compound	space group	theory	energy of mixing from GeO2 and SnO2 in the P3221 structure [meV/atom]
SnGe2O6	C2, monoclinic	PBEsol	-6.860